compound & case & method & remark & ground-state QTAIM charge of F [e] & range (max − min) of F 1s shifts over like atoms in the initial-state approximation [eV] \\
\hline
β-Si$_{3}$N$_{4}$ (0001) surface without adsorbates & F atom (bonded to C; F-C 1.30 Å; one of 2 alike) of intact adsorbed hexafluorobutadiene, adsorption density 0.67 nm⁻² & r2SCAN on r2SCAN+rVV10 geometries & the surface is metastable, as it has a lower form; at best metastable, as a reacted form is lower & -0.63 & 0.06 \\